DFT results

Q: What does HSE06 ΔSCF on r2SCAN+rVV10 geometries give for a Cl atom (bonded to Nb; Cl-Nb 2.33 Å; one of 4 alike) of intact adsorbed NbCl5 on Si(100)-(2×1), with one OH and one H on each dimer, and every OH on the same side of the row (coverage 0.85 per nm²) (remark: its lab check passed, but had no case like this; the surface is metastable, as it has a lower form; less sure, as electrons probably drifted into a level that the hole pulls down)?
A: The Cl 2p3/2 core ionization energy (relative to the vacuum level of the surface with no adsorbate, calibrated using one experimental peak) is 203.43 eV.

Task: estimate the HSE06 ΔSCF on r2SCAN+rVV10 geometries result for a Cl atom (in Cl3Si; bonded to Si; one of 3 alike) of the adsorbed product of the step SiCl3* → SiCl2* + Cl* (earlier: Si2Cl6 dissociates at its bond to SiCl3; SiCl3 = trichlorosilyl) on bare β-Si3N4 (0001) surface (adsorbate coverage of 0.67 per nm²) (remark: its lab check passed, but had no case like this; the surface is metastable, as it has a lower form; the product may have lower forms).
Answer: Cl 2p3/2 core ionization energy (relative to the vacuum level of the surface with no adsorbate, calibrated using one experimental peak) 204.55 eV

Task: estimate the RPBE ΔSCF on r2SCAN+rVV10 geometries result for a Cl atom (in Cl4Mo; bonded to Mo) of reacted MoCl5 (split into Cl4Mo (on Ir and O) and Cl (on Ir)) on Ir(111) slab with a p(2×2) array of O adatoms in threefold fcc positions (¼ monolayer) (adsorbate coverage of 0.98 per nm²) (remark: its lab check passed, but had no case like this; other products may be lower).
Answer: binding energy of the Cl 2p3/2 photoemission line (zero at the Fermi level, calibrated using one measured line) 197.45 eV

Task: estimate the PBEsol ΔSCF on r2SCAN+rVV10 geometries result for a Cl atom (bonded to 2 F, and to O of the surface) of intact adsorbed ClF3 on HfO2 (amorphous, 6.7 surface F per nm²) (adsorbate coverage of 0.84 per nm²) (remark: its lab check passed, but had no case like this; one small patch, and a learned potential made the glass; the surface is metastable, as it has a lower form; partly dissociated, with a bond stretched by over 18%; at best metastable, as a reacted form is lower; less sure, as electrons probably drifted into a level that the hole pulls down).
Answer: Cl 2p3/2 core ionization energy (relative to the vacuum level of the surface with no adsorbate, calibrated using one experimental peak) 209.41 eV

Q: What does RPBE ΔSCF on r2SCAN+rVV10 geometries give for a Cl atom (bonded to B, and to Ta of the surface; one of 2 alike) of intact adsorbed BCl3 on clean cubic TaN(100) in a distorted geometry (adsorbate coverage of 0.65 per nm²) (remark: its lab check passed, but had no case like this; the thin slab distorts; the surface is metastable, as it has a lower form; the slab is probably too thin, so it may be 0.4 eV off; a bond of the surface opens)?
A: The binding energy of the Cl 2p3/2 photoemission line (zero at the Fermi level, calibrated using one measured line) is 200.39 eV.

Task: estimate the HSE06 ΔSCF on r2SCAN+rVV10 geometries result for a Cl atom (bonded to B, and to Zn of the surface; one of 2 alike) of intact adsorbed BCl3 on hydroxyl-terminated wurtzite ZnO(0001) with bridging OH at a surface density of 5.6 nm⁻² (adsorbate coverage of 0.92 per nm²) (remark: its lab check passed, but had no case like this; the slab has an unscreened polarization field; the slab's own field lowers the top's lines by roughly 0.2 eV against the substrate's; at best metastable, as a reacted form is lower; a bond of the surface opens).
Answer: Cl 2p3/2 core ionization energy (relative to the vacuum level of the surface with no adsorbate, calibrated using one experimental peak) 201.65 eV